Fe₃CoPd₂ (P3m1) was studied in DFT-PBEsol (remark: doubtful: the run may have ended in a false, metastable or unconverged electronic or spin state), where its magnetization M equals 1.32 μ_B/atom.